Computed values

With LDA, we obtain for polar orthorhombic (Pca21) HfO2 with Ce on 6.25% of the cation sites ((001) film, equibiaxial strain -2%, one SQS realization, cell contents Hf30Ce2O64) (remark: not checked against measurements) a tr(ε^S)/3 (static, relative) of 21.1, a static dielectric constant normal to the film at fixed strain of 22.0, a mean optical dielectric constant of 5.35, a long-axis (a) static dielectric constant, strain-clamped of 18.7, a static dielectric tensor component ε_22 at constant strain of 22.6 and an ε_cc(0) at fixed strain, c being the polar axis of 22.0.